DFT results

formula & space group & method & result \\
\hline
CdGaBO4 & I-4 & r2SCAN shifted to the HSE06 gap & static refractive index n(0) 1.77; high-frequency dielectric constant 3.12; n(589 nm) 1.79; long-wavelength Δn 0.021; Δn(589 nm) 0.021; Abbe coefficient 44 \\
LaCrPuO6 & P-31c & r2SCAN & mean atomic volume 14.2 Å³/atom \\
Ag6Zn5Al & Cmmm & r2SCAN & reflectance dip wavelength 610 nm; minimum reflectance of the dip 56 % \\
Li3Mo(PO4)2 & C2/m & r2SCAN+U & m_e* 7.70 m₀ \\
Ba3Pt3Ga8 & Immm & r2SCAN & theoretical band-gap energy (incl. SOC) 0.00 eV \\
Fr3LuP2O8 & P-3m1, #164 & r2SCAN & r2SCAN band gap without spin-orbit coupling 5.18 eV \\
Mg14NiMnO16 & Pmmm & r2SCAN+U & distance to the convex hull 7 meV/atom; density 3.92 g/cm³ \\
AlZn2Cu6 & C2/m, #12 & r2SCAN & V_zz at the Zn nucleus -0.26 ×10²¹ V/m²; EFG asymmetry (Zn) 0.79; Zn quadrupolar coupling constant C_Q (absolute value) 0.766 MHz; highest pure quadrupole resonance frequency of zinc 0.210 MHz; V_zz at the Al nucleus -0.46 ×10²¹ V/m²; EFG asymmetry (Al) 0.26 \\